formula & system & functional & mean bond length from Sc to the ligand's phenolic O [Å] & mean bond length from Sc to water [Å] & number of hydrogen bonds donated to the outer waters & number of hydrogen bonds accepted from the outer waters \\
\hline
aqueous [Sc(C6H4O2)2(H2O)2]⁻ & octahedral, singlet, ligand bound by 4 phenolic O; ligand, in any protonation state: catecholate & B3LYP-D4/C-PCM with 12 explicit outer waters & 2.099 & 2.192 & 4 & 7 \\
[Sc(C$_{6}$H$_{4}$O$_{2}$)(H$_{2}$O)$_{4}$]⁺(aq) & octahedral, singlet, ligand bound by 2 phenolic O; ligand, in any protonation state: catecholate & B3LYP-D4/C-PCM with 12 explicit outer waters & 2.071 & 2.161 & 8 & 5 \\